DFT results

At the HSE06 level, an Y–vacancy defect pair (Y_Zr–V_O) in monoclinic ZrO2 (P21/c, #14) (charge 0, spin 1/2, on the O site with 3 Zr at a mean 2.09 Å, about C1 symmetry, nucleus: Zr with 6 O at 2.05 to 2.27 Å, 3.49 Å from the atom with the most spin) (remark: hardly checked against measurements for such a metal; much of the isotropic part may be the PAW potential's error; the isotropic part is numerically unsure by about 3 MHz; the orbital term is left out, and may be large; the isotropic part lacks core polarization) shows a ⁹¹Zr principal hyperfine coupling constant of smallest magnitude of -22.7 MHz, an intermediate-magnitude principal value of the ⁹¹Zr hyperfine tensor of -28.7 MHz and an A(⁹¹Zr) principal value (largest in magnitude) of -60.4 MHz.
According to DD-PBE0 on HSE06 geometries, a Li–Zn defect pair (Li_Zn–Zn_Ga) in monoclinic InGaZnO4 (P2/m, #10) (Ga and Zn ordered in rows, charge +1, spin 3/2, about C1 symmetry, nucleus: Zn with 5 O at 1.94 to 2.20 Å, part of the defect, 5.18 Å from the atom with the most spin) has a Voronoi spin population of the atom of -0.004 electrons.
According to transition-state theory with Eckart tunneling on ωB97M-V//ωB97X-D3(BJ), the gas-phase protolysis ZrF4 + HN(CH3)2 → Zr(N(CH3)2)F3 + HF (remark: this method missed its lab check on rates) has a log10 of the fraction of collisions leading to reaction at 100 °C (high-pressure limit) of -14.8, a log10 of the fraction of collisions leading to reaction at 200 °C (high-pressure limit) of -12.4, a log10 of the fraction of collisions leading to reaction at 300 °C (high-pressure limit) of -10.8 and a log10 of the fraction of collisions leading to reaction at 400 °C (high-pressure limit) of -9.7.
At the RPBE on rescaled r2SCAN geometries level, a free-standing wire, 1.07 nm across and running along [2-1-10], of hexagonal TaSi2 (P6222, #180) (30 atoms per repeat, as Ta10Si20) (remark: partly reconstructed from the ideal cut; functionals differ widely on its moments) shows a largest atomic moment, m_max of 0.16 Bohr magnetons, a min. on-site moment μ_min (negative if antiparallel to μ_max) of 0.00 Bohr magnetons and a Σμ_i over all atoms in the 30-atom cell of 0.41 Bohr magnetons.
At the PBEsol ΔSCF on r2SCAN+rVV10 geometries level, a C atom (bonded to H, 2 C and Ru; C-C 1.50 to 1.51 Å, C-Ru 2.14 Å) of intact adsorbed RuCp2 on RuAl(110) (clean surface) (coverage 1.00 per nm²) (remark: not checked against measurements; partly dissociated, with a bond stretched by over 18%; at best metastable, as a reacted form is lower) shows a work-function-corrected C 1s BE shift (adsorbate-free surface Φ added) relative to C bonded to H, 2 C and Ru in gas-phase Ru(C5H5)2 of -1.36 eV.
According to RPBE//r2SCAN+rVV10, the reaction Hf(OCH3)* + F* + Si(CH3)3(OCH3)(g) → Hf(OCH3)2* + SiF(CH3)3(g) at the added Hf atom (originally bonded to 6 F) on HfF4(100) with a single extra HfF4 formula unit (1.52 nm² cell) (remark: not checked against measurements) has a reaction energy for uptake of the ligand of -0.14 eV.
According to RPBE, orthorhombic NiAl3 (Pnma, #62) (cementite-type structure, axes c < a < b, in shear on (010) along [001], other stresses relaxed) has a shear stress based on instantaneous area at a shear strain γ of 19.2% of 7.64 GPa and a shear stress based on instantaneous area at a shear strain γ of 21% of 7.47 GPa.
According to r2SCAN+rVV10, a gain peak (mostly the antisymmetric C-H stretch of CH3 bonded to N) in the infrared difference spectrum (after less before, reacting groups only, field normal to the surface, 20 cm-1 line width) of the step N-Hf(NH2)(NMe2)2* + NH3 → N-Hf(NH2)2(NMe2)* + HNMe2 (earlier: Hf(NMe2)4 binds at N-H and loses NMe2 as HNMe2, then NH3 replaces the grafted group's NMe2 with NH2, releasing HNMe2) on β-Si3N4(0001) with 6.0 NH2 and 6.0 NH per nm² (1.5 nm² cell) (remark: such values missed their lab check in r2SCAN+rVV10; the product may have lower forms) has a harmonic frequency of 2944 1/cm.
According to ωB97M-V/C-PCM//B3LYP-D4 with no outer waters and a literature proton hydration energy, the aqueous equilibrium [Bi(NO3)(H2O)7]²⁺ ⇌ [Bi(NO3)(OH)(H2O)5]⁺ + H2O + H⁺ (ligand, in any protonation state: nitrate) (remark: the same calculation in ωB97M-V/SMD missed its lab check) has a −log₁₀ K_a (T = 25 °C) of -5.8.
At the HSE06 ΔSCF on r2SCAN+rVV10 geometries level, a C atom (in C2H3O2; bonded to 2 O and C) of the adsorbed product of the step OH* + AcOH → OAc* + H2O on hydroxylated hexagonal La2O3(0001), with 10.0 OH per nm² (coverage 0.83 per nm²) (remark: its lab check passed, but had no case like this; one of several forms of this termination; the surface is metastable, as it has a lower form; the product may have lower forms; a little less sure, as it converged slowly) shows an E_B(C 1s) (adsorbate-free surface E_vac = 0, calibrated to one experimental line) of 292.87 eV.
At the ωB97M-V/SMD//B3LYP-D4 with no outer waters level, the aqueous conversion of [Ce(C2H3O2)2(H2O)6]²⁺ (bicapped square antiprismatic, singlet, ligand bound by 4 carboxyl O) to [Ce(C2H3O2)2(H2O)5]²⁺ (capped square antiprismatic, singlet, ligand bound by 4 carboxyl O) (balanced by liquid water; ligand, in any protonation state: acetate) (remark: not checked against measurements) shows a ΔG° at 25 °C of -5.9 kJ mol⁻¹.
According to rev-vdW-DF2, an ordered monolayer of the thiol C11H25NS (R-SH → RS* + ½ H2, R = 11-aminoundecyl) on (111) face of bare silver (3.97 molecules per nm², 2 per cell) (remark: this kind of calculation missed its lab check; without the metal adatoms that real thiolates bind; such tilts were far too large) has a mean polar angle of the tail axes w.r.t. the surface normal of 47.5 °.
At the r²SCAN level, an In atom (bonded to 6 O; 3.20 Å from the defect) at an O vacancy with one H 2.9 Å away (charge -1; as H on metal; the missing O was bonded to 4 Zn; the metals nearest to the vacant site are Zn at 1.5 Å, Zn at 1.6 Å, Zn at 1.8 Å, Zn at 2.3 Å and Zn at 3.2 Å) in amorphous In-Zn oxide (In:Zn = 1:2) (remark: not checked against measurements; a learned potential made the glass; it may ionize in a larger cell; metals trap two of the electrons, and in HSE06 such forms are almost never as stable as charge +1; without the cell's charged background, about 0.2 eV higher per unit of positive charge; with the core hole its sign may differ) shows an In 1s binding energy shift without final-state effects, relative to the In average in the defect-free film of -0.05 eV and an In 1s binding energy shift in the initial-state approximation, relative to the same atom without the defect of -0.02 eV.
According to PBE0-D3(BJ)/SMD//B3LYP-D4 with 12 explicit outer waters, the displacement of 2 H2O from aqueous [Fe(H2O)6]³⁺ by one C9H6NO⁻ anion to form [Fe(C9H6NO)(H2O)4]²⁺ (ligand, in any protonation state: 8-hydroxyquinolinate) (remark: the same calculation in ωB97M-V/SMD missed its lab check; the method's mean absolute error on like measurements is 3.3 log units; a ligand is largely a radical, so the oxidation state is only formal) has a base-10 logarithm of the binding constant K at 25 °C of 14.1.
According to transition-state theory on r2SCAN+rVV10, the etch step (*N)(*O)2SiF + H2O(g) → (*O)2SiF(OH) + *NH (H2O breaking the Si-N back bond) on amorphous Si2N2O with 1.7 NH2, 3.4 OH and 3.4 NH per nm² (at the Si that starts bonded to F at 1.59, O at 1.62, O at 1.62 and N at 1.70 Å, whose 1.70 Å bond breaks, 1.18 nm² cell) (remark: this method missed its lab check on barriers; a lower path may exist; its edge-sharing tetrahedra may be unusually reactive; one patch of a glass that a learned potential made; one site of one small amorphous model; the path runs on past a lower adduct; the surface is metastable, as it has a lower form) has a log₁₀ of the barrier-crossing rate (s⁻¹ per free site) from the gas phase at 250 °C and 1 Torr of -5.1, a log₁₀ of the barrier-crossing rate (s⁻¹ per free site) from the gas phase at 600 °C and 1 Torr of -2.2, a log base 10 of the per-second reaction rate constant of the adsorbed species at 25 °C of -12.6, a log base 10 of the per-second reaction rate constant of the adsorbed species at 250 °C of -1.8 and a log base 10 of the per-second reaction rate constant of the adsorbed species at 600 °C of 3.9.
According to HSE06 ΔSCF on r2SCAN+rVV10 geometries, a Cl atom (bonded to Hf of the surface) of reacted WCl6 (split into Cl5W (on Hf and O) and Cl (on Hf)) on amorphous HfO2 with 6.7 OH per nm² (coverage 0.84 per nm²) (remark: its lab check passed, but had no case like this; one small patch, and a learned potential made the glass; other products may be lower) has an E_B(Cl 2p3/2) (adsorbate-free surface E_vac = 0, calibrated to one experimental line) of 202.62 eV.
At the r²SCAN level, 6.25 cat.% Al-doped monoclinic (P21/c) ZrO2 with charge-compensating vacancies on 1.56% of the oxygen sites and the dopants filling consecutive cation planes perpendicular to the c axis of the polar phase (stress-free, Zr30Al2O63 cell) (remark: not checked against measurements) shows a tr(ε_∞)/3 of 4.72.
According to LAK with a full core hole on r2SCAN geometries, an O atom (neighbours Ga at 1.84 Å (which has 4 O), Zn at 1.91 Å (4 O), In at 2.15 Å (5 O)) in a-In–Ga–Zn–O with cation ratio In:Ga:Zn = 1:2:1 (defect-free, quenched sample 6, 1 eV broadening, energy scale calibrated to ZnO's measured peak) (remark: such values missed their lab check; a learned potential made the glass) has a rising-edge energy at 0.25 Mb in the O K-edge absorption spectrum of 531.90 eV, a centroid energy of the O K-edge absorption spectrum between 528 and 548 eV of 538.28 eV, an O K-edge NEXAFS peak position (1st of 4) of 533.8 eV, an O K-edge NEXAFS peak energy (2nd peak out of 4) of 536.1 eV, an energy of the 3rd of 4 absorption maxima at the oxygen K edge of 542.0 eV and a X-ray absorption peak energy E_p (O K edge, 4th of 4 peaks) of 545.2 eV.
At the HSE06 on r2SCAN geometries level, an O atom (bonded to 4 Zn; 2.76 Å from the defect) at interstitial H (charge -1; as a hydroxyl; nearest metals Zn at 2.4 Å, Zn at 2.4 Å, In at 2.6 Å, Zn at 2.7 Å and In at 2.9 Å) in amorphous In-Zn oxide (In:Zn = 1:5) (remark: such values missed their lab check; a learned potential made the glass; it may ionize in a larger cell; metals trap two of the electrons, and in HSE06 such forms are almost never as stable as charge +1) shows a ¹⁷O quadrupole coupling constant (C_Q) of 2.83 MHz.
According to r²SCAN, a Sn–C defect pair (Sn_C–C_i) in cubic C (Fd-3m, #227) (charge -1, Cs symmetry, further mode above the host's phonon bands: the highest of 3 calculated, largest on a C with 4 C as neighbours) (remark: the defect has a further local mode, which wasn't calculated) has a harmonic vibrational frequency of 3398 1/cm.
At the LC-ωPBE-D3(BJ)/SMD//B3LYP-D4 level, the Ga(OH)2(H2O)-OZn(OH)(H2O)2 + HCl reaction in water (Ga-O cleavage, cluster model of In, Ga, Zn or Sn oxide, e.g. IGZO, ITO) (3 further explicit waters, etchant at 1 mol/L, its parts already together, a path on which the metal first binds the new group) (remark: this method missed its lab check; the change with temperature is unreliable; the metal has fewer neighbors than in many solids, so may react far more easily than its film; the metal may hold too few waters; ωB97M-V's barriers on metals are below measured ones; forms with a further bridge, which can be much lower, were left out) shows a log10 of the reaction rate per bond in 1/s from the Eyring equation at 80 °C with the preassociated etchant complex at 1 M of 5.7.
According to ωB97M-V//r2SCAN+rVV10, the reaction O-H* + O-HfCl3* → (O)2HfCl2* + HCl (later ligand exchange; following O-H* + HfCl4 → O-HfCl3* + HCl; the grafted Hf is bonded to two O and one OH of the surface) on a-Ta2O5 with 4.7 OH/nm² (1.27 nm² cell) (remark: not checked against measurements; may be largely strain; one patch of a glass that a learned potential made) has a reaction energy with products at infinite separation of 1.15 eV, a surface reaction energy excluding product desorption of 0.83 eV and a product desorption energy of 0.32 eV.
At the HSE06 level, an O vacancy with 2 N in place of 2 O beside it near the interface of orthorhombic Hf0.5Zr0.5O2(100) on amorphous Al2O3 (0.0 Å into the amorphous Al2O3 from interface 1) (remark: one site in one model; a metastable level; involves a charge at which two N have bonded as N2 or its anion; the defect moves or rebonds away from this site; a nearby site is lower; a lower state of another sort isn't counted; includes a wider rearrangement of the stack; its depth differs with its charge; this method missed its lab check) shows a trap level E_t(+6/+5) referenced to E_V of orthorhombic Hf0.5Zr0.5O2 of 2.65 eV.
According to r²SCAN, vanadium diffusion by exchange with a vacancy in tetragonal MoSi2 (I4/mmm, #139) (on Mo's site, paired with a vacancy of Mo) has a net atomic charge of V from Bader analysis, lowest-energy state of 0.84 e, a V magnetic moment in the lowest-energy configuration of 0 Bohr magnetons, a ground-state relaxation volume of -5.4 Å³, a minimum V-Si distance in the ground state of 2.55 Å and a minimum V-Mo distance in the ground state of 3.20 Å.
At the r²SCAN level, a B–Na defect pair (B_Mg–Na_Mg) in cubic MgO (Fm-3m, #225) (in its lowest form at each charge) (remark: the supercell may bias an open shell's anisotropy; not checked against measurements) shows a lowest principal elastic dipole moment at charge -1 and E_F = E_v (positive sign: defect expands the lattice) of 2.7 eV, an intermediate principal value of the force dipole tensor (elastic dipole, positive for dilation of the crystal) in the -1 charge state, E_F at the valence band top of 4.8 eV and a P_1 in the -1 charge state for E_F = E_v (elastic dipole principal values ordered P_1 ≥ P_2 ≥ P_3, positive for dilatation of the crystal) of 13.4 eV.
At the r2SCAN+rVV10 level, a free-standing (011) film of 8 cation layers cut from polar orthorhombic (Pca21) Hf0.5Zr0.5O2 (polar axis c, Hf and Zr in alternate planes, 1×2 cell, with 1 × (O²⁻ added on the positive face and O²⁻ taken off on the negative face) per 75 Å² cell) (remark: not checked against measurements) shows a magnitude of the surface stress f_xy (x along the 5.25 Å cell edge) of 0.31 N/m.
At the r²SCAN level, an isolated 2.97 nm thick (111) slab of cubic OsSi (Pm-3m, #221) (35 atomic layers, both faces Si-terminated) (remark: this method missed its lab check on elements' work functions) shows a Φ of 5.11 eV.
At the r2SCAN+rVV10 level, a Zr atom (in C6H16N2Zr; bonded to 2 N, and to 2 O of the surface) of the adsorbed product of the step O-H* + O-Zr(NEtMe)3* → (O)2Zr(NEtMe)2* + HNEtMe (earlier: Zr(NEtMe)4 binds at O-H and loses NEtMe as HNEtMe) on a-SiO2 (4.1 OH/nm²) (coverage 0.69 per nm²) (remark: one small patch, and a learned potential made the glass; the surface is metastable, as it has a lower form; the product may have lower forms) shows a min. Zr-N bond distance of 2.00 Å, a d_max(Zr–N) of 2.01 Å, a distance from Zr to the nearest surface O atom of 2.03 Å, a Zr-O bond length to surface (max) of 2.07 Å and a vertical distance above the highest heavy atom of the adsorbate-free surface of 0.1 Å.
According to LAK on r2SCAN geometries, an O atom (bonded to 3 In and 1 Zn; 3.09 Å from the defect) at an O vacancy holding one H (charge +1; as H on metal; the missing O was bonded to 2 In and 1 Zn; nearest metals Zn at 1.9 Å, In at 2.2 Å, In at 2.6 Å, Zn at 2.7 Å and In at 3.3 Å) in amorphous In-Zn oxide (In:Zn = 5:1) (remark: such values missed their lab check; a learned potential made the glass; includes a lasting rearrangement of the glass) has a ¹⁷O quadrupole coupling constant (C_Q) of 3.58 MHz.
According to rev-vdW-DF2, an ordered monolayer of the alkyne C12H5F17 (R-C≡CH → RCC* + ½ H2, R = 1H,1H,2H,2H-perfluorodecyl) on (111) face of bare aluminum (3.63 molecules per nm², 1 per cell) (remark: not checked against measurements) has a surface work function prior to functionalisation of 4.27 eV.
According to PBEsol on r2SCAN geometries, an In atom occupying an W site in amorphous W50Si20N30 (mean over sites) (remark: not checked against measurements; a learned potential made the glass; only 1 site gave a value; sites were chosen for an easy hop of the host's atom) has an impurity–vacancy binding energy with a neighboring V_W (positive values mean attraction) of 0.67 eV, a barrier to jump into a neighbouring W vacancy of 0.13 eV and a vacancy-hop activation energy relative to W self-diffusion (migration barrier difference minus binding energy) of -2.46 eV.
According to HSE06, oxygen vacancy in 1:1:1 amorphous In-Sn-Zn oxide (In:Sn:Zn cation ratio) (remark: a learned potential made the glass; not checked against measurements) has a standard deviation among sites of the lowest single-hop migration barrier of the vacancy, charge state +2 of 0.32 eV.